Calculated properties

FeMnCaF6 (space group P4_2nm, #102), T/K = 300; r2SCAN+U; median free path (heat carriers): 7.5 nm; median speed (heat carriers): 2.7 km/s; median lifetime (heat carriers): 2.5 ps